Compound & Case & Theory & Remark & Trap energy E$_T$ − E$_V$ for the 0/-1 transition, with respect to the GaN valence band [eV] \\
\hline
near-interface Ga vacancy, SiO$_2$ on the polar faces of GaN & 0.6 Å into the GaN from interface 1, the Ga face, (0001), of GaN against SiO2, at a site bonded to 3 N + 1 O & TASK & one site in one model; a metastable level in HSE06; a nearby site is lower; a lower state of another sort isn't counted; includes a wider rearrangement of the stack; the carrier is trapped on other atoms nearby; the same calculation in HSE06 missed its lab check & 2.57 \\